When rhombohedral Al2PAs (R3m, #160) is calculated with PBEsol, the C13 is 42.13 GPa, the C33 is 153.5 GPa, the C44 is 37.61 GPa, the Hill-averaged Poisson ratio is 0.272, the Vickers hardness HV from an empirical formula is 6.449 GPa and the polycrystalline longitudinal sound velocity is 6.662 km s⁻¹. We ran HISS on NiAlP (F-43m) and found that its lowest zone-center optical phonon frequency (negative if imaginary) is 277.3 1/cm. When InAlSe2 (Cm) is calculated with rSCAN (remark: doubtful: it includes the strain energy of another functional's geometry), the formation energy per atom is -0.79 eV atom⁻¹. We ran PBEsol on monoclinic Fe2Al3Ga (C2, #5) (+0.5% biaxial strain parallel to (001)) (remark: without LO-TO splitting) and found that its highest phonon wavenumber at q = 0 (without LO–TO splitting) is 483 1/cm. We ran PBEsol on Ca2ZrSnN4 (P2/m) (at 2 GPa) and found that its volume per atom is 12.9 A^3/atom. We ran r²SCAN+SOC on tetragonal VAu (P4/nmm, #129) (under 8 GPa) and found that its net magnetic moment μ is 0.42 μ_B/atom. We ran r2SCAN on MgCoGa (I4mm) and found that its C12 is 71.44 GPa, its C13 is 54.96 GPa, its C33 is 116.4 GPa, its C44 is 79.49 GPa, its largest local spin magnetic moment μ_spin is 0.866 Bohr magnetons and its Hill-averaged Poisson ratio is 0.214. When Ru4Al3In9 (P1) (+2.4% biaxial strain in the (001) plane) is calculated with TPSSh, the computed Eg^dir is 0.912 eV.